Calculated properties

At the r2SCAN on HSE06 geometries level, a Sn–C defect pair (Sn_Hf–C_O) in baddeleyite-type HfO2 (charge -1, spin 1/2, on the O site with 4 Hf at a mean 2.20 Å, about C1 symmetry, nucleus: O with 3 Hf at 2.08 to 2.14 Å, 2.68 Å from the atom with the most spin) (remark: this charge is never the stable one) shows a ¹⁷O quadrupole coupling constant of 1.50 MHz and a site spin magnetisation (Voronoi-cell integration) of 0.047 electrons.
At the binary-encounter-Bethe (BEB) theory on G0W0 levels//ωB97X-D3(BJ) level, gaseous V(NHMe)4 (name: tetrakis(methylamido)vanadium) (remark: not checked against measurements) shows a total electron impact ionisation cross-section at 8 eV of 0.0259 Å², a total electron impact ionisation cross-section at 10 eV of 0.989 Å², a total electron impact ionisation cross-section at 12 eV of 2.42 Å², a total electron impact ionisation cross-section at 15 eV of 5.39 Å², a total electron impact ionisation cross-section at 20 eV of 11.6 Å² and a total electron impact ionisation cross-section at 30 eV of 20.3 Å².